Calculated properties

- Bi3NbO7 in C2221, Pb on Bi's site: the study of a defect (r2SCAN, against HSE06's band edges) ΔEf of the defect at midgap under optimal growth conditions for its formation -0.08 eV
- GaSc₃O₆ in #148: r2SCAN+rVV10 conduction-band effective mass 3.67 mₑ
- Ti₃HfN₂ in #38: PBEsol incompressibility 213 GPa
- cadmium diarsenide (CdAs₂) in #96: HSE06 average volume per atom 27.6 Å^3/atom
- HgSrS₂ in #166: DD-RSH-CAM with spin-orbit coupling theoretical energy band gap 4.32 eV
- Ga₄Sr₃O₉ in #2: a fit to the RPA's screening (on r2SCAN's bands) screening parameter μ 1.35 Å⁻¹
- In₅Se in #12: r²SCAN shear modulus μ 13 GPa, modulus of elasticity 35 GPa
- scheelite hafnium germanate: HSE06 heat of formation -2.68 eV/atom
- Hf₄PtCa₂₃O₃₂ in #65: r²SCAN calculated density 4.52 g/cm³, energy above the convex hull of competing phases 52 meV/atom, E_coh 6.06 eV/atom
- ZnMo₂₀B₁₁ in #89, ISPIN = 1: r²SCAN calculated density 9.11 g/cm³, E_coh 6.03 eV/atom, Fermi-level density of states 0.483 per eV per atom
- MgGeBr₄ in #10: HSE06 theoretical min. direct gap 3.81 eV
- Heusler Rh2CuSn in Fm-3m, (331) surface: r²SCAN surface energy σ 1.87 J m⁻²
- RbIn3O5 in Pnma: r²SCAN ε_STH − ε_VBM 1.88 eV, energy gain upon hole self-trapping 0.71 eV, depth of the self-trapped hole level on O 1.88 eV
- RhNi₄₇Ge₁₆ in #139: r²SCAN (remark: the magnetic order is undecided) net magnetization 0.05 μ_B/atom
- LaMnAl11 in C2/m, (001) surface: RPBE adsorption energy of atomic nitrogen at the GGA-RPBE level -0.96 eV
- Mg8ZnN6 in P63/mcm, Li on Zn's site: the study of a defect (r2SCAN, against HSE06's band edges) ΔEf of the defect at midgap under optimal growth conditions for its formation 1.81 eV